First-principles data

crystal, space group, method, result, expt.
Co2AlRh3S8, P4_332, r²SCAN+rVV10, crystallographic density D_x 4.99 g cm⁻³; E_hull (compound itself excluded from the hull) -15 meV atom⁻¹; E_coh 4.73 eV/atom, -
delafossite copper aluminum oxide, R-3m, r²SCAN+U, crystallographic density D_x 5.12 g cm⁻³; E_hull (compound itself excluded from the hull) -43 meV atom⁻¹, "density 5.104 g/cm³ (rhombohedral, X-ray)"